First-principles data

With LDA, we obtain for TaTiO₄ (space group Cmmm) ((100) plane strained biaxially by +1%, remaining dimensions unchanged) a theoretical band gap of 0.00 eV.